First-principles data

- CdSnSeBr2 (space group Cmcm, no. 63): r²SCAN+rVV10 net magnetic moment μ 0.00 μB per atom
- stannite Cu2CoSnSe4: GGA-PBE net magnetic moment μ 0.00 μB per atom
- CuHS (space group P213, no. 198): HSEsol net magnetic moment μ 0.00 μB per atom
- RaSiF6 (space group R-3m, no. 166): HSE net magnetic moment μ 0.00 μB per atom
- double perovskite Ca2FeOsO6 (space group P21/c, no. 14): GGA-PBE net magnetic moment μ 0.20 μB per atom
- Mg2(OH)3Cl (space group Pm, no. 6): r²SCAN+rVV10 net magnetic moment μ 0.00 μB per atom
- BaAg2S2 (space group I4/mmm, no. 139): r²SCAN net magnetic moment μ 0.00 μB per atom
- Mg2NbN3 (space group C2/c, no. 15): r²SCAN net magnetic moment μ 0.00 μB per atom
- MgZrF6 (space group R-3): r²SCAN+rVV10 net magnetic moment μ 0.00 μB per atom
- Cs2NiReO6 (space group P-1): r²SCAN+U (remark: the magnetic order is undecided) net magnetic moment μ 0.10 μB per atom
- NaSnTeI (space group P4/mmm, no. 123): r²SCAN+rVV10 net magnetic moment μ 0.00 μB per atom
- NaMo2O4 (space group Pm, no. 6): GGA-PBEsol net magnetic moment μ 0.00 μB per atom
- Zr2Ir7Te (space group I4/mmm): GGA-PBE net magnetic moment μ 0.00 μB per atom
- Sc3Ru2C3 (space group Cmcm, no. 63): r²SCAN net magnetic moment μ 0.00 μB per atom
- BaLaSc2O5 (space group P4/mmm): GGA-PBE net magnetic moment μ 0.00 μB per atom
- BaCo2Al6Si3 (space group P6/mmm, no. 191): r²SCAN net magnetic moment μ 0.00 μB per atom
- Pa2TiO6 (space group C2/c, no. 15): r²SCAN net magnetic moment μ 0.22 μB per atom
- Mn3O4 (space group I41/amd, no. 141): r²SCAN+U net magnetic moment μ 0.00 μB per atom; vs measured: saturation moment per atom = 0.267 μB (in a field of 10 kOe)
- Cs2BaVI6 (space group P31c, no. 159): GGA-PBE net magnetic moment μ 0.30 μB per atom
- Nb5Pt6Sn6 (space group Cm, no. 8): GGA-PBE net magnetic moment μ 0.00 μB per atom
- TiMnIr4Al2 (space group P4/mmm): r²SCAN+rVV10 net magnetic moment μ 0.62 μB per atom
- Cs3Cl4 (space group I4/mmm, no. 139): GGA-PBE net magnetic moment μ 0.00 μB per atom
- PbLaO2F (space group Pnma): r²SCAN+rVV10 net magnetic moment μ 0.00 μB per atom
- PrNiSi2 (space group Cmcm, no. 63): GGA-PBE (remark: 4f moments left out) net magnetic moment μ 0.00 μB per atom
- Na2GeTeO6 (space group P21/c, no. 14): r²SCAN net magnetic moment μ 0.00 μB per atom
- TiIrP (space group Pnma, no. 62): r²SCAN net magnetic moment μ 0.00 μB per atom
- double perovskite Ba2MgWO6 (space group Fm-3m, no. 225): r²SCAN net magnetic moment μ 0.00 μB per atom
- Li5Fe3O8 (space group P2/m, no. 10): r²SCAN+U (remark: the magnetic order is undecided) net magnetic moment μ 0.81 μB per atom
- Na15U2P3 (space group P-3m1, no. 164): r²SCAN (remark: the magnetic order is undecided) net magnetic moment μ 0.23 μB per atom
- PdSe2Br6 (space group P-1): HSEsol net magnetic moment μ 0.00 μB per atom
- Li3(SO4)Br (space group R3m, no. 160): GGA-PBE net magnetic moment μ 0.00 μB per atom
- TaV2C2 (space group P63/mmc, no. 194): r²SCAN net magnetic moment μ 0.00 μB per atom